Computed values

With PBEsol on HSE06 geometries, we obtain for the Sc-Si pair (Sc_{Hf}–Si_{Hf}) in monoclinic HfO₂ (charge -2, spin 1/2, about C1 symmetry, nucleus: O with 1 Si at 1.68 Å, 1 Hf at 2.09 Å and 1 Sc at 2.15 Å, 1.68 Å from the atom with the most spin) a ¹⁷O Fermi contact term of -30.3 MHz, a ¹⁷O anisotropic HFCC A_aniso (A∥ = A_iso + 2A_aniso) of -8.04 MHz, a ¹⁷O C_Q of -2.30 MHz and a Voronoi atomic spin population ρ of 0.050 electrons.
Calculations on O-vacancy defect near the interface of an amorphous La₂O₃ film on amorphous HfO₂ (0.5 Å into the amorphous La2O3 from interface 1, total charge 0, reaction: the O vacancy + H2 → 2 H on its cations) with HISS (remark: one path at one site in one model; the H2 is bound to the site; a doubtful saddle; no saddle lies above both ends; not checked against measurements) yield a reverse barrier of 2.48 eV.
Calculations on HfO₂ (polar orthorhombic Pca2₁) doped with La on 6.25% of the cation sublattice and charge-balanced by vacancies on 1.56% of O sites (biaxially strained (-2%) (111) film, single Hf₃₀La₂O₆₃ SQS, coherent polarization reversal through the tetragonal structure) with DFT-PBEsol (remark: not checked against measurements) yield an energy barrier to polarisation reversal, ΔE_b of 63.6 meV per formula unit, an energy of the switched state referenced to the as-built state, dopants staying on the same sites of 48.9 meV per formula unit and a P_s along c (ΔP/2) of 49.4 μC cm⁻².
With HSE06 on r2SCAN geometries, we obtain for a Ga atom (bonded to 5 O; 3.87 Å from the defect) at interstitial H (charge -1; as a hydroxyl; nearest metals Ga at 2.6 Å, Ga at 2.6 Å, Ga at 2.7 Å, Ga at 2.8 Å and Ga at 3.0 Å) in a-InGaO (In:Ga = 1:5) (remark: such values missed their lab check; a learned potential made the glass; metals trap two of the electrons, and in HSE06 such forms are almost never as stable as charge +1; includes a lasting rearrangement of the glass) a ⁷¹Ga quadrupolar coupling constant C_Q of 29.2 MHz.
Calculations on the aqueous conversion of [Mn(C6H5O2)(H2O)4]⁺ (octahedral, sextet, ligand bound by 1 phenolic O and 1 phenolic OH, protonated at coordinated phenolic O) to [Mn(C6H5O2)(H2O)3]⁺ (trigonal bipyramidal, sextet, ligand bound by 1 phenolic O and 1 phenolic OH, protonated at coordinated phenolic O) (balanced by liquid water; ligand, in any protonation state: catecholate) with PBE0-D3(BJ)/SMD//B3LYP-D4 with no outer waters (remark: not checked against measurements) yield a ΔG° at 25 °C of 12.7 kJ mol⁻¹.
Calculations on an O atom (bonded to 2 Si at 1.62 to 1.63 Å with an angle of 143°; 4.3 Å from the defect's centre; 0.6 Å into the amorphous SiO2 from the interface) at a Si vacancy with added 2 H (charge 0; 3.4 Å into the Si from the interface) in a stack of SiO₂/Si(001) stack (structure 3) with PBEsol ΔSCF on HSE06 geometries (remark: atoms' shifts narrowly missed their lab check; one small model of the interface) yield an O 1s core-level shift relative to the same atom in the defect-free structure of -0.02 eV, an initial-state part of the defect-induced O 1s BE shift (same atom, with vs. without the defect) of 0.00 eV and a final-state component of the O 1s CLS vs. the same atom in the defect-free cell of -0.02 eV.
Calculations on gaseous PH2(SH) (name: (sulfanyl)phosphine) with binary-encounter-Bethe (BEB) theory on G0W0 levels//ωB97X-D3(BJ) (remark: not checked against measurements) yield an ionization rate constant K_iz for Maxwellian electrons at T_e = 2 eV of 3.3e-16 m³/s, an ionization rate constant K_iz for Maxwellian electrons at T_e = 3 eV of 2.6e-15 m³/s, an ionization rate constant K_iz for Maxwellian electrons at T_e = 5 eV of 1.5e-14 m³/s and an ionization rate constant K_iz for Maxwellian electrons at T_e = 10 eV of 7.3e-14 m³/s.
With DFT-HSE06, we obtain for an adatom of Al on the S face on free-standing monolayer WSSe (Janus 2H) (remark: a shallow level, mostly set by the cell's size; depends on the cell's size; such values missed their lab check) a (+1/0) level relative to the valence band maximum of 1.73 eV, a donor ionization energy (+1/0) of 0.50 eV and an ε(+1/0) vs. vacuum of -4.08 eV.